Task: estimate the r²SCAN result for PtSO4 in C2/c, #15.
Answer: G-modulus 12 GPa and Young's modulus 32 GPa

Q: What does r²SCAN+rVV10 give for Os2Ru3FeMg2Si8 in P-1, #2?
A: The formation enthalpy is -0.5 eV/atom.